Computed values

bixbyite yttrium oxide, Ge–vacancy complex (Ge_Y–v_O), charge 0, spin 1/2, on the Y site with 6 O at a mean 2.28 Å, about C1 symmetry, nucleus: Y with 5 O at 2.16 to 2.35 Å, 3.68 Å from the atom with the most spin; PBEsol on HSE06 geometries (remark: this charge is never the stable one; the isotropic part lacks core polarization); ⁸⁹Y Fermi contact coupling a_iso -14.0 MHz; ⁸⁹Y dipolar hyperfine coupling constant T (A∥ = A_iso + 2T) -2.16 MHz
baddeleyite-type hafnium oxide, Y–Li complex (Y_Hf–Liᵢ), charge -1, spin 1/2, about C1 symmetry, nucleus: Y with 7 O at 2.16 to 2.33 Å, part of the defect, 3.51 Å from the atom with the most spin; DD-PBE0 on HSE06 geometries (remark: hardly checked against measurements for such a metal; this charge is never the stable one; the isotropic part lacks core polarization); ⁸⁹Y Fermi contact coupling a_iso 0.11 MHz; ⁸⁹Y dipolar hyperfine coupling constant T (A∥ = A_iso + 2T) -0.08 MHz
ordered Hf₀.₅Zr₀.₅O₂ in Pc, no. 7, Y substitutional on Hf, polar orthorhombic phase, Hf and Zr in alternate (001) planes, charge 0, spin 1/2, about C1 symmetry, nucleus: Y with 7 O at 2.15 to 2.43 Å, part of the defect, 4.66 Å from the atom with the most spin; HSE06 hybrid DFT (remark: a lower, rearranged state exists; the defect's images may have set the spin's place; the isotropic part lacks core polarization); ⁸⁹Y Fermi contact coupling a_iso -2.83 MHz; ⁸⁹Y dipolar hyperfine coupling constant T (A∥ = A_iso + 2T) -1.46 MHz